Calculated properties

H abstraction from (CH₃)₂NNH₂* forming CH₃N(CH₂)NH₂* and H* on Ru(0001) functionalized with 2.5 acac per nm², 1.59 nm² cell, acac: acetylacetonate | harmonic transition-state theory on rev-vdW-DF2 (remark: this method missed its lab check on clean surfaces' barriers; may be too fast, as any rise to the separated fragments isn't counted) | log10 of the forward rate constant in s⁻¹ (200 °C) 9.8 | log10 of the forward rate constant in s⁻¹ (300 °C) 10.4 | log10 of the forward rate constant in s⁻¹ (400 °C) 10.7
amorphous ternary oxide containing indium and zinc in a mole ratio of 1 to 5, O atom (neighbours Zn at 1.91 Å (which has 4 O), Zn at 1.92 Å (4 O), Zn at 1.95 Å (3 O), Zn at 2.01 Å (4 O); 2.63 Å from the defect) at an O vacancy holding one H (charge +1; as H on metal; the missing O was bonded to 4 Zn; nearest metals Zn at 1.9 Å, Zn at 2.0 Å, Zn at 2.0 Å, Zn at 2.6 Å and In at 3.0 Å) | HSE06 on r2SCAN geometries (remark: such values missed their lab check; a learned potential made the glass) | quadrupole coupling C_Q of ¹⁷O 1.26 MHz | field-gradient asymmetry η 0.52
ordered In₀.₂₅Al₀.₇₅P in P4̄3m, substitutional barium on the aluminum site (BaAl), chemically ordered alloy | r2SCAN | distance from the Ba atom to its nearest neighbour, P (charge +2) 2.98 Å | displacement of the Ba atom from the lattice site (charge +2) 0.81 Å | distance from the Ba atom to its nearest neighbour, P (charge 0) 2.86 Å | displacement of the Ba atom from the lattice site (charge 0) 0.64 Å | distance from the Ba atom to its nearest neighbour, P (charge -1) 2.91 Å | displacement of the Ba atom from the lattice site (charge -1) 0.46 Å
V_GaH_3 near the interface of amorphous SiO₂ on amorphous InGaZnO₄, a-InGaZnO₄ side of interface 1, d = 2.6 Å | r2SCAN (remark: one site in one model; the defect moves or rebonds away from this site; includes a wider rearrangement of the stack; not checked against measurements) | binding energy (positive if bound) relative to 3 free H atoms (charge +2 before and after) 13.74 eV | binding energy (positive if bound) relative to 3 free H atoms (Fermi level at the VBM of amorphous InGaZnO4) 13.74 eV
InP (space group F-43m) doped with 6.1×10²⁰ cm⁻³ Cl occupying 3.12% of the P sublattice, periodic array of neutral dopants, at the undoped r2SCAN+rVV10 lattice, second-lowest competing form, site symmetry -43m | r2SCAN (remark: not checked against measurements) | energy relative to the preferred form with site symmetry m 0.78 eV | mean nearest-neighbor distance of Cl 2.745 Å | displacement of Cl from the lattice site 0.00 Å
Ga on Mo's site in free-standing monolayer 2H-MoSe2 | HSE06 (remark: a charge is only barely stable; such values missed their lab check) | transition level above valence band (+1/0) 0.02 eV | transition level below conduction band (+1/0) 1.95 eV | transition level relative to the vacuum level (+1/0) -5.70 eV | transition level above valence band (-1/-2) 1.90 eV | transition level below conduction band (-1/-2) 0.08 eV | transition level relative to the vacuum level (-1/-2) -3.83 eV
InGaZnO₄, O primary knock-on atom (PKA), layered, Ga/Zn ordering, b < a < c, PKA with 2 Ga and 2 Zn nearest neighbours, 182 atoms, 0 K, fired about 3° off the backward direction of one bond, 62° from the closest bond, 102° from [001], track passing 1.0 Å from the O atom 4.2 Å ahead, one simulation of a 15.7 eV kick | RPBE on r2SCAN geometries (remark: not checked against measurements; may be off, as a trajectory didn't conserve energy well; may depend on the k-points and the cell's size) | potential energy over the perfect crystal's (at the trajectory's highest frame) 11.13 eV
rutile (TiO₂), substitutional technetium on the titanium site (TcTi), N↑ − N↓ equivalent to 3 μB at q = 0 and 2 μB at q = -1 | HSE06 (remark: depends on the cell's size; the host also self-traps holes; from an extrapolated curve; such barriers missed their lab check, and real ones can be far lower) | Marcus capture barrier (hole capture at charge -1) 1.25 eV
Si(111) whose top-layer Si atoms each carry one H, etch step (*Si)SiBr3 + Br(g) → *Si• + SiBr4(g) (Br• breaking the last Si-Si back bond; once the site has reacted with 2 HBr), periodic surface cell, 1.15 nm² in area | HSE06-D3(BJ)//r2SCAN+rVV10 (remark: not checked against measurements; without the halogen atom's spin-orbit coupling) | adsorption energy before reaction (negative if bound) -0.33 eV | reaction energy (from the separated reactants to the separated products) -1.79 eV
Gd-substituted polar orthorhombic HfO₂ with Gd on 6.25% of cation sites and 1.56% of the O sites vacant to compensate it, (111) thin film, in-plane biaxial strain -1%, one Hf₃₀Gd₂O₆₃ quasirandom supercell, homogeneous ferroelectric switching with the path passing through the tetragonal polymorph | LDA (remark: not checked against measurements) | switching barrier 62.3 meV per formula unit | energy of the reversed state relative to the start, with the dopants left in place 23.8 meV per formula unit | spontaneous polarization (half the charge switched along c) 53.2 μC/cm²
SiO₂/relaxed Si₀.₂₅Ge₀.₇₅(001), O atom (bonded to 2 Si at 1.61 to 1.68 Å with an angle of 119°; 3.1 Å from the defect's centre; 0.4 Å into the amorphous SiO2 from the interface) at a Ge dangling bond (backed by two Si and one Ge) (charge -1; 0.9 Å into the Si0.25Ge0.75 from the interface) in a stack | PBEsol ΔSCF on HSE06 geometries (remark: atoms' shifts narrowly missed their lab check; one small model of the interface; the alloy is an ordered stand-in) | core-level O 1s binding-energy shift (relative to the mean line inside the amorphous SiO2 without the defect) -1.78 eV | initial-state part of the O 1s shift (relative to the mean line inside the amorphous SiO2 without the defect) -0.57 eV | final-state (screening) part of the O 1s shift (relative to the mean line inside the amorphous SiO2 without the defect) -1.21 eV
amorphous oxide with a metal composition of In:Ga:Zn = 1:3:6, O atom (bonded to 1 Ga and 2 Zn; 3.61 Å from the defect) at interstitial H (charge -1; as a hydroxyl; nearest metals Zn at 2.4 Å, Ga at 2.4 Å, Ga at 2.6 Å, Ga at 2.8 Å and Zn at 3.1 Å) | HSE06 on r2SCAN geometries (remark: such values missed their lab check; a learned potential made the glass; metals trap two of the electrons, and in HSE06 such forms are almost never as stable as charge +1) | quadrupole coupling C_Q of ¹⁷O 4.30 MHz
Ge in Fd3̄m, Pt dopant at an Ge lattice site, 1/2⟨110⟩{001} Lomer edge dislocation,, Burgers vector 1/2⟨110⟩, line along ⟨110⟩, glide plane (001), core structure: 5/7 ring, one defect per 16.1 Å of line | r2SCAN (remark: the crystal between the cell's cores is strongly sheared) | distance from Pt to its nearest atom (at the core, charge 0) 2.37 Å | Löwdin charge of Pt (at the core, charge 0) 0.39 e | distance of its best site from the core's centre (charge 0) 8.9 Å | excess Voronoi volume of its best site in the clean core (charge 0) 2.0 %
clean (110)-oriented tungsten surface, one impact of a neutral 75 eV Ar atom, θ_i = 0° from the normal, aim point 0.1 Å off the topmost W, impact parameter b = 0.10 Å (top W) and 1.48 Å (W, 2.1 Å deep), T_slab = 0 K, depth = 0 at the topmost host atom, positive downward | r2SCAN molecular dynamics (remark: one trajectory, not a mean) | distance from the projectile to its nearest atom (at 21.7 fs) 1.52 Å | distance from the projectile to its nearest atom (at 27.2 fs) 2.53 Å | distance from the projectile to its nearest atom (at 32.3 fs) 3.49 Å | distance from the projectile to its nearest atom (at 37.3 fs) 4.01 Å | distance from the projectile to its nearest atom (at 42.3 fs) 4.50 Å
h-BN in P63/mmc, B on N's site, at the measured lattice, charge +1, spin 1/2, about C1 symmetry, nucleus: B with 2 N at 1.41 to 1.44 Å and 1 B at 1.83 Å, 1.83 Å from the atom with the most spin | HSE06 (remark: the state is in doubt; in a test radical the isotropic part was over 25% off the all-electron value) | isotropic ¹¹B hyperfine coupling a 124 MHz | axial ¹¹B hyperfine coupling b (A∥ = a + 2b) 17.1 MHz
diffusion of the interstitial F along the coincidence interface of Al-terminated θ-CuAl2(001) with O-terminated α-quartz SiO2(0001), surface cell ratio 3:5, misorientation 15°, ε1 = 3.5% and ε2 = -0.4% in SiO₂ | PBEsol (remark: the same calculation in r2SCAN missed its lab check; an idealized interface) | segregation energy from the same defect in bulk CuAl2 (negative if bound) -1.78 eV
OH adsorbed on fluorinated wurtzite ZnO(0001), with 5.6 bridging F per nm², coverage 0.92 per nm², intact | r2SCAN+rVV10 (remark: not checked against measurements; the program warned about an electronic state; a self-trapped state could be lower; the gap nearly closes, so it's sensitive to the cell and method; the slab has an unscreened polarization field) | adsorption energy (negative if bound) -1.87 eV
α-Si₃N₄ in P31c, manganese interstitial defect (Mnᵢ) | r2SCAN with HSE06 band edges (remark: a lower state may be missing; less sure for a partly filled d or f shell; a charge may not be stable; an unsure finite-size correction; the carriers may be the host's own; the host's gap may be too narrow) | transition level above valence band (-3/-4) 5.96 eV | transition level below conduction band (-3/-4) 0.17 eV
the product complex of the gas-phase ligand exchange Rh(C2H5)Cl2 + Zn(C2H5)2 → Rh(C2H5)2Cl + Zn(C2H5)Cl, singlet | ωB97X-D3(BJ) | Zn-Cl distance (bond that the reaction forms) 2.26 Å | Zn-Cl Mayer bond order (bond that the reaction forms) 0.63
amorphous ternary oxide containing indium and zinc in a mole ratio of 2 to 1, In atom (bonded to 5 O at 2.04 to 2.26 Å), quenched sample no. 5, free of defects | r2SCAN with semicore states (remark: such values missed their lab check, which had only other elements; a learned potential made the glass) | quadrupole coupling C_Q of ¹¹⁵In 130 MHz
reaction Al(acac)* → Al* + acac* on Al/Cu-terminated θ-CuAl2(101), acac: acetylacetonate | rev-vdW-DF2 (remark: this method puts whole depositions too far uphill) | reaction energy (each species adsorbed separately) 0.12 eV
intermediate of the gas-phase ligand exchange Nb((CH3)3CN)(N(CH3)2)3 + AlH(CH3)2 → NbH((CH3)3CN)(N(CH3)2)2 + Al(N(CH3)2)(CH3)2, 2S+1 = 1, both reactant-side and product-side bonds present | ωB97X-D3(BJ) | entropy at 298 K and 1 bar relative to the separated reactants -204.4 J/(mol K) | total Hirshfeld charge on the first reactant's atoms 0.20 e
Zr(C₂H₅)F₃* + H* → ZrF₃* + C₂H₆* step on Al-terminated ZrAl₃(110) with the D0₂₃ structure | RPBE//rev-vdW-DF2 (remark: this method puts whole depositions too far uphill) | reaction energy (each species adsorbed separately) -0.19 eV
Ni at the Σ3 (111)[1-10] symmetric tilt grain boundary (coherent twin) in fcc Al, substituting for Al, 2.89 solute atoms per nm² | r2SCAN (remark: the solute's site lies off the boundary plane) | shortest Ni-Al distance 2.69 Å | expansion normal to the boundary, relative to the clean one -0.08 Å
V_O near the a-La₂O₃/a-HfO₂ interface, distance to interface 1 = 1.3 Å, in a-HfO₂, nearest neighbors 3 × Hf, 1 × La | HSE06 (remark: one site in one model) | net spin moment (charge state -1) 1 μB | shortest distance across the vacancy, Hf-La (charge state -1) 3.37 Å | largest Hirshfeld spin of one atom, on Hf (charge state -1) 0.44 μB
amorphous ternary oxide containing gallium and zinc in a mole ratio of 2 to 1, O atom (bonded to 2 Ga and 1 Zn; 3.07 Å from the defect) at interstitial H (charge +1; as a hydroxyl; nearest metals Ga at 2.3 Å, Ga at 2.4 Å, Ga at 2.6 Å, Zn at 2.6 Å and Zn at 3.0 Å) | r2SCAN (remark: not checked against measurements; a learned potential made the glass; without the cell's charged background, about 0.2 eV higher per unit of positive charge; with the core hole its sign may differ) | initial-state O 1s binding-energy shift (relative to its element's mean in the defect-free film) 0.10 eV | initial-state O 1s binding-energy shift (relative to the same atom without the defect) -0.02 eV
adsorbed Mo(CH₃NCH₂) on the Si-terminated (110) surface of Mo₃Si at a preadsorbed Si coverage of 17.7 atoms nm⁻², slab area 1.35 × 10⁻¹⁴ cm² per cell | RPBE//rev-vdW-DF2 (remark: the same calculation in rev-vdW-DF2 missed its lab check on clean surfaces; the surface itself rearranges; the search may have missed a lower arrangement of the layer) | formation energy (against Mo(s), CH4(g), NH3(g) and H2(g)) 2.53 eV | change in adsorption energy from the clean surface (positive if weaker) -0.62 eV
reaction Co(iPr-amd)2(g) + Si2H6(g) → CoSi2(s) + 4 CH3CCH(g) + 2 CH3CN(g) + 9 H2(g) + N2(g), iPr-amd: N,N'-diisopropylacetamidinate | optB88-vdW//rev-vdW-DF2 (remark: this method missed its lab check, putting depositions too far uphill) | electronic reaction energy 10.74 eV | reaction free energy with each gas at 1 bar (200 °C) -0.86 eV | reaction free energy with each gas at 1 bar (300 °C) -2.86 eV | reaction free energy with each gas at 1 bar (400 °C) -4.86 eV
chlorine-terminated m-HfO₂(1̄11) with a Cl surface density of 9.2 nm⁻², ligand transfer Cl* + H(Me2amd) → Me2amd* + HCl (Me2amd = N,N'-dimethylacetamidinate), which hands Me2amd to a top Hf atom (originally bonded to 4 O and 3 Cl), periodic surface cell, 1.31 nm² in area | ωB97M-V//r2SCAN+rVV10 (remark: r2SCAN+rVV10 missed its lab check on barriers; a lower path may exist; a surface atom is also pulled from its site; includes the strain of a crowded layer; the saddle may be that of another motion) | activation barrier (from the adsorbed state) 2.45 eV | transition-state energy (relative to the separated reactants) 1.90 eV
reaction Cu(P(CH3)3)(Cp)* → Cu(cyclo[CCHCHCHCH])(P(CH3)3)* + H* on Al/Cu-terminated η2-CuAl(001) (axes b < c < a) | RPBE//rev-vdW-DF2 (remark: this method puts whole depositions too far uphill) | reaction energy (each species adsorbed separately) -0.41 eV
zinc-blende Si₀.₅Ge₀.₅, substitutional gold on the silicon site (AuSi), ordered-alloy cell, N↑ − N↓ equivalent to 2 μB with defect charge +1 and 1 μB with defect charge 0 | HISS (remark: the spin is unsure; such values missed their lab check) | vertical emission energy if radiative (electron capture at charge +1) 1.01 eV | vertical photoionization energy (electron release from charge 0) 1.22 eV | vertical emission energy if radiative (hole capture at charge 0) 0.13 eV | vertical photoionization energy (hole release from charge +1) 0.34 eV
CH₃NC(CH₃)NCH₂* dissociation into CH₃NC(CH₃)N* + CH₂* on ScSi(010) with a mixed Sc/Si termination (c < a < b) | r2SCAN+rVV10//rev-vdW-DF2 (remark: the same calculation in rev-vdW-DF2 missed its lab check) | activation barrier from the adsorbed reactant 1.41 eV | energy of the transition state relative to the gas-phase reactant -2.11 eV